First-principles data

F4O5Pb3Ti2 (I4/mmm) (under 16 GPa) was studied in r²SCAN, where its mean electron mass equals 0.64 m_e.
Within SevenNet-l3i5 (machine-learned potential), Co2Nb3NiSi3 (P3m1) is found to have a volume of 15 Å³/atom.
V3BC3 (Imm2) was studied in PET-OMat-S (machine-learned potential), where its volume equals 8 Å³/atom.
Co2CuVZr2 (C2/m) was studied in HSE, where its computed band gap equals 0.0 eV.
Within GGA-PBEsol, BaO6PbTi2 (P4/mmm) is found to have an energy of formation of -2.8 eV/atom.
C2InSnV4 (P-6m2) was studied in MACE-MPA-0 (machine-learned potential), where its shear modulus (Hill average) equals 67.04 GPa, its Young's modulus (Hill average) equals 172.7 GPa, its elastic constant C11 equals 269.2 GPa, its elastic constant C12 equals 103.8 GPa, its elastic constant C13 equals 73.65 GPa and its elastic constant C33 equals 202.5 GPa.
Within v2-sregTM, F2NbO (P4/mmm) is found to have a density of states within about 0.4 eV of the Fermi level of 0.497 states/eV per atom.
AlB2N2P (P3m1) was studied in PET-OMAD-S (machine-learned potential), where its volume equals 9 Å³/atom.